YZrAs (space group P4/nmm, No. 129) by r2SCAN -> ħω_p 3.53 eV, Fermi-surface rms average of vF 4.53 ×10⁵ m/s, resistivity–mean free path product (ρλ) 19.5 ×10⁻¹⁶ Ω m², smallest intraband plasma frequency 2.19 eV, maximum Drude plasma frequency 4.04 eV, resistivity scaling figure of merit ρλ for the best axis 15.3 ×10⁻¹⁶ Ω m²
Ti3AgZn4 (space group Pmmm) by r2SCAN -> ħω_p 2.24 eV, Fermi-surface rms average of vF 2.22 ×10⁵ m/s, resistivity–mean free path product (ρλ) 24.0 ×10⁻¹⁶ Ω m², smallest intraband plasma frequency 1.86 eV, maximum Drude plasma frequency 2.58 eV, resistivity scaling figure of merit ρλ for the best axis 18.1 ×10⁻¹⁶ Ω m²
Ca3Pd7Ge4 (space group C2/m) by r2SCAN -> ħω_p 3.10 eV, Fermi-surface rms average of vF 3.88 ×10⁵ m/s, resistivity–mean free path product (ρλ) 21.9 ×10⁻¹⁶ Ω m², smallest intraband plasma frequency 2.75 eV, maximum Drude plasma frequency 3.58 eV, resistivity scaling figure of merit ρλ for the best axis 17.3 ×10⁻¹⁶ Ω m²
La2Ru2Ge2C (space group C2/m, No. 12) by r2SCAN -> ħω_p 2.73 eV, Fermi-surface rms average of vF 3.27 ×10⁵ m/s, resistivity–mean free path product (ρλ) 23.6 ×10⁻¹⁶ Ω m², smallest intraband plasma frequency 2.00 eV, maximum Drude plasma frequency 3.34 eV, resistivity scaling figure of merit ρλ for the best axis 16.5 ×10⁻¹⁶ Ω m²
TiRhCuZn (space group F-43m, No. 216) by r2SCAN -> ħω_p 4.41 eV, Fermi-surface rms average of vF 3.49 ×10⁵ m/s, resistivity–mean free path product (ρλ) 9.43 ×10⁻¹⁶ Ω m²
Ta4RhPt3 (space group C2/m, No. 12) by r2SCAN -> ħω_p 6.26 eV, Fermi-surface rms average of vF 6.52 ×10⁵ m/s, resistivity–mean free path product (ρλ) 8.86 ×10⁻¹⁶ Ω m², smallest intraband plasma frequency 5.80 eV, maximum Drude plasma frequency 6.65 eV, resistivity scaling figure of merit ρλ for the best axis 7.74 ×10⁻¹⁶ Ω m²
Cu3In (space group Pmmn, No. 59) by r2SCAN -> ħω_p 8.12 eV, Fermi-surface rms average of vF 10.6 ×10⁵ m/s, resistivity–mean free path product (ρλ) 8.26 ×10⁻¹⁶ Ω m², smallest intraband plasma frequency 7.62 eV, maximum Drude plasma frequency 8.68 eV, resistivity scaling figure of merit ρλ for the best axis 7.61 ×10⁻¹⁶ Ω m²
Ag5ZnAl (space group Cmcm) by r2SCAN -> ħω_p 6.24 eV, Fermi-surface rms average of vF 9.37 ×10⁵ m/s, resistivity–mean free path product (ρλ) 12.5 ×10⁻¹⁶ Ω m², smallest intraband plasma frequency 5.81 eV, maximum Drude plasma frequency 6.75 eV, resistivity scaling figure of merit ρλ for the best axis 10.8 ×10⁻¹⁶ Ω m²
Zr2Sb (space group Pnma) by r2SCAN -> ħω_p 2.56 eV, Fermi-surface rms average of vF 2.78 ×10⁵ m/s, resistivity–mean free path product (ρλ) 22.2 ×10⁻¹⁶ Ω m², smallest intraband plasma frequency 2.25 eV, maximum Drude plasma frequency 3.05 eV, resistivity scaling figure of merit ρλ for the best axis 16.0 ×10⁻¹⁶ Ω m²
Rh6Zn2B (space group Fm-3m, No. 225) by r2SCAN -> ħω_p 5.04 eV, Fermi-surface rms average of vF 4.23 ×10⁵ m/s, resistivity–mean free path product (ρλ) 8.92 ×10⁻¹⁶ Ω m²
Ba2Au3ZnGa4 (space group P-4m2, No. 115) by r2SCAN -> ħω_p 4.54 eV, Fermi-surface rms average of vF 5.77 ×10⁵ m/s, resistivity–mean free path product (ρλ) 15.4 ×10⁻¹⁶ Ω m², smallest intraband plasma frequency 3.58 eV, maximum Drude plasma frequency 4.95 eV, resistivity scaling figure of merit ρλ for the best axis 12.3 ×10⁻¹⁶ Ω m²
Ti4VZn (space group C2/m) by r2SCAN -> ħω_p 2.18 eV, Fermi-surface rms average of vF 2.03 ×10⁵ m/s, resistivity–mean free path product (ρλ) 23.1 ×10⁻¹⁶ Ω m², smallest intraband plasma frequency 1.51 eV, maximum Drude plasma frequency 2.52 eV, resistivity scaling figure of merit ρλ for the best axis 18.7 ×10⁻¹⁶ Ω m²